{"compound": "hexagonal WC", "space_group": "P6̄m2", "system": "La dissolved, chemical potentials bounded by the elemental phases or spontaneous vacancy formation, competing compounds not considered", "method": "DFT-r2SCAN", "remark": "this method missed its lab check; may not be converged with the cell's size; this route is in doubt", "equilibrium Ea for W-vacancy-assisted diffusion from the ground-state site, W-rich [eV]": 9.07, "equilibrium activation energy for diffusion by the W vacancy mechanism, relative to its most stable site (C-rich limit) [eV]": 8.61}